First-principles data

| Crystal | Symmetry | Case | Method | Remark | Substitution energy E_sub [eV] |
|---|---|---|---|---|---|
| zirconium oxide (Zr3O) | R-3c, no. 167 | S atom occupying an O lattice site, site fraction 1/8 | MS0 | doubtful: it includes the strain energy of another functional's geometry | 3.19 |